First-principles data

Formula, Symmetry, System, Method, Remark, Result
lithium metasilicate (Li2SiO3), "Cmc21, No. 36", -, hybrid DFT (HSE06), -, calculated widest gap near the Fermi level 7.199 eV; calculated gap between filled and empty levels 7.199 eV
ZrVPt6, "P4/mmm, No. 123", "neutral vacancy on the vanadium sublattice, 32 atoms per supercell", PBEsol+DMFT, -, largest lasting moment of a d shell in the paramagnet 1.044 μB; largest instantaneous moment of a d shell 2.089 μB
Mg2MnI4Br2, "C2/m, No. 12", -, r2SCAN+rVV10, -, volume 31.9 Å³/atom
Hf3Te2, "I4/mmm, No. 139", "indium incorporated on the hafnium sublattice (10-fold site), site fraction 1/15", MACE-MPA-0 (machine-learned potential), doubtful: it includes the strain energy of another functional's geometry, substitution energy 0.80 eV